Calculated properties

crystal; space group; method; elastic shear modulus [GPa]; modulus of elasticity in tension [GPa]
Pb3MgSe2S2; I4/mmm; r2SCAN; 31; 79
LiGa6Si; R-3m; r2SCAN+rVV10; 47; 114